{"formula": "Mo3 Ta1", "sg": "C2/m, monoclinic", "xc": "HSE06", "remark": "doubtful: it includes the strain energy of another functional's geometry", "heat of formation [eV per atom]": -0.1}
{"formula": "ZrCoGe", "sg": "P4/nmm", "case": "(100) surface, 3.8 Å film", "xc": "PBEsol", "surface energy [J/m^2]": 2.2}
{"formula": "Sn3S2Se4", "sg": "P-3m1", "case": "P substituting for S, 1 in 8", "xc": "PBEsol+D3(BJ)", "total spin moment m_s of the cell [Bohr magnetons]": 0.999, "largest local spin magnetic moment μ_spin [Bohr magnetons]": 0.403}
{"formula": "Ga1 In1 Sr1 Zn2", "sg": "I4mm, tetragonal", "case": "(100) face, t_film = 6.6 Å", "xc": "HSE12s", "remark": "doubtful", "average DOS within approximately ±0.2 eV of the Fermi level [states/eV per atom]": 0.395}